{"compound": "Heusler AlCo2Nb", "space_group": "Fm-3m, cubic", "system": "+1.5% shear strain between [001] and [110]", "method": "PBEsol+SOC", "total magnetic moment per atom [μB/atom]": 0.50, "experiment": "unstrained AlCo2Nb (L2_1, Fm-3m): saturation moment per atom 0.338 μB"}
{"compound": "K2MnCl4Br2", "space_group": "I4/mmm", "system": "+2.4% biaxial strain in the (001) plane, other dimensions held", "method": "r2SCAN+SOC", "total magnetic moment per atom [μB/atom]": 0.33}
{"compound": "CuCs3F6", "space_group": "P-1, triclinic", "system": "at 6 GPa", "method": "r2SCAN+D3(BJ)-ATM", "total magnetic moment per atom [μB/atom]": 0.20}
{"compound": "RuNO2F6", "space_group": "Cmmm, orthorhombic", "system": "at 1.5 GPa", "method": "r2SCAN+D3(BJ)", "total magnetic moment per atom [μB/atom]": 0.30}